DFT results

DFT (r2SCAN) gives Ga2MnSc8 (Immm, no. 71) a number of electrons in occupied 3d states per Sc atom of 1.9, a DOS-weighted average of E − E_F over occupied Sc 3d states of -1.09 eV, a number of electrons in occupied 3d states per Mn atom of 5.5, a DOS-weighted average of E − E_F over occupied Mn 3d states of -2.97 eV, a number of electrons in occupied 4s states per Ga atom of 1.3 and a DOS-weighted average of E − E_F over occupied Ga 4s states of -6.49 eV.